{"formula": "Ca3BCNBr2", "sg": "Pnma", "xc": "DFT (r2SCAN)", "electron density of states mass [m_e]": 1.1, "effective density of conduction states at 300 K [per cm³]": 2.9e+19, "distance to the next conduction band [eV]": 0.00, "hole mass [m_e]": 3.0, "hole density of states mass [m_e]": 3.7, "effective density of valence states at 300 K [per cm³]": 1.8e+20}